Computed values

According to r²SCAN+rVV10, the (110) surface of Zn2P2S6 (C2/m) (ending in S over Zn, S, S and P) has an outer atoms move out from slab middle (S) of 0.01 Å.
According to r2SCAN, the orthorhombic Sc4S3(1 1 0) surface (Cmmm, no. 65) (terminated by half a layer of S over 2 Sc) has an outer atoms move out from slab middle (S) of 0.04 Å.